{"formula": "In4GaN5", "sg": "Imm2", "case": "(100) surface, 3.4 Å film", "xc": "LDA", "remark": "doubtful: it includes the strain energy of another functional's geometry", "surface formation energy [J/m2]": 1.50}
{"formula": "FePtSc2", "sg": "Fm-3m", "xc": "r2SCAN", "remark": "doubtful: a missing or small moment may come from starting with too little spin, or none", "electronic density of states near the Fermi level (within about 0.4 eV) [states/eV per atom]": 0.407}
{"formula": "PtNi5Al6", "sg": "Pmmm", "case": "neutral Ni vacancy (site 3 of 3), 24-atom cell", "xc": "optB86b-vdW", "electronic density of states near the Fermi level (within about 0.4 eV) [states/eV per atom]": 0.396}
{"formula": "(100)-oriented In5Ti2Zr surface", "sg": "I4/mmm", "case": "10.6 Å film", "xc": "HSE06", "work function Φ [eV]": 4.16}
{"formula": "Hf3InZr3", "sg": "P63/m", "case": "neutral Hf on the In site (Hf_In), 28-atom cell, from the pure elements", "xc": "r2SCAN", "ΔEf [eV]": 0.61}
{"formula": "AsLi9Sb2", "sg": "Immm", "xc": "r2SCAN", "remark": "doubtful", "one-third of the trace of the high-frequency dielectric tensor": 8.320, "orientationally averaged refractive index in the long-wavelength limit": 2.884}
{"formula": "RbGeSbBr6", "sg": "P312", "case": "(11-20) surface, 3.6 Å film", "xc": "PBEsol", "conduction band minimum below the vacuum level [eV]": 3.82}
{"formula": "Ba4O3S", "sg": "P-43m", "xc": "PBEsol", "formation energy [eV per atom]": -2.30}
{"formula": "beta-NOTa", "case": "Se incorporated on the Ta sublattice (Se_Ta), 1 in 8", "xc": "GW (G₀W₀@r2SCAN)", "calculated widest DOS gap near the Fermi level EF [eV]": 1.382, "calculated E_gap (HOMO-LUMO) [eV]": 0.822, "expt.": "undoped NOTa (P21/c): band gap 2.4 eV"}
{"formula": "(010)-oriented CaCuLaTe3 surface", "sg": "P21/m", "case": "8.6 Å film", "xc": "HSEsol", "ionisation energy [eV]": 5.20}
{"formula": "GeO8Zr3", "sg": "Fmm2", "case": "Br incorporated on the O sublattice (Br_O) (4-fold site), 1 in 16", "xc": "PBEsol", "substitution energy [eV]": 6.37}
{"formula": "(010)-oriented LaO2 surface", "sg": "Amm2", "case": "3.7 Å film", "xc": "HISS", "remark": "doubtful: it includes the strain energy of another functional's geometry", "surface formation energy [J/m2]": 0.78}
{"formula": "(100)-oriented N3Ti4 surface", "sg": "I4/mmm", "case": "10.4 Å film", "xc": "r2SCAN", "surface formation energy [J/m2]": 1.64}
{"formula": "AlIn2Pt2", "sg": "Cm", "xc": "HSE06", "V/N [Å3/atom]": 18.9}
{"formula": "Sc2PdCu", "sg": "Fm-3m", "case": "neutral Pd-on-Sc antisite, 32-atom cell, from the pure elements", "xc": "MACE-MPA-0 (machine-learned potential)", "ΔEf [eV]": 0.24}
{"formula": "(11-20)-oriented BiCuSr surface", "sg": "P63/mmc", "case": "4.6 Å film", "xc": "MACE-MPA-0 (machine-learned potential)", "surface formation energy [J/m2]": 0.61}